Crystal & Space group & Method & Remark & Reciprocal of the direction-averaged inverse hole effective mass [mₑ] \\
\hline
Sc2CS & P3m1 & DFT-PBE & doubtful & 1.491 \\
HfSn2SiO8 & P3m1 & DFT (r2SCAN) & - & 3.166 \\